Computed values

Crystal & Space group & Case & Theory & Formation energy [eV per atom] \\
\hline
K2MoSi3O9 & P-1 & - & r2SCAN+U & -2.76 \\
TiWCrCo3SnGe2 & Pmn2_1 & - & r²SCAN & -0.14 \\
SrNi3In2 & P6/mmm & - & r²SCAN & -0.20 \\
NaCuI2 & P3m1 & - & r²SCAN & -0.77 \\
Al3PSe3 & Cmc21 & - & r²SCAN & -0.91 \\
In25Se24 & Cm & - & r2SCAN+rVV10 & -0.58 \\
RbKNaTlF6 & P2_1 & - & r²SCAN & -2.62 \\
BaBeGeO4 & P2_1/c & - & r²SCAN & -2.62 \\
AlTeI & Pnma & - & r²SCAN & -0.68 \\
AlTeAt & Pnma & - & r²SCAN & -0.57 \\
BiSc(BO3)2 & R-3 & - & r²SCAN & -2.63 \\
Pd5Ag6Sb & P4/mmm & - & r²SCAN & -0.17 \\
GdIn13Se21 & P3 & - & r2SCAN+rVV10 & -0.75 \\
Na5IO6 & C2/m & - & r²SCAN & -1.46 \\
TlGaO2(OH)F·H2O & Cmc21 & - & HSE06+D3 & -1.25 \\
Co2CuTe & P-3m1 & - & r²SCAN & 0.01 \\
YAcS3 & Pnma & - & r2SCAN+rVV10 & -2.52 \\
cadmium metagermanate ilmenite & R-3 & - & HSE06 & -1.48 \\
PtTi15O32 & C2 & - & r²SCAN & -3.14 \\
cubic dizirconium carbide & Fd-3m & without spin polarization & r²SCAN & -0.74 \\
Gd4V3O4Se5 & R-3m & - & r²SCAN & -2.46 \\
Ag23CdTcSb7O32 & C2 & - & r²SCAN & -0.79 \\
Rb3Al3TiO8 & Pnma & - & r2SCAN+rVV10 & -2.96 \\
Y2AlO4Cl & Pbcm & - & r2SCAN+rVV10 & -3.58 \\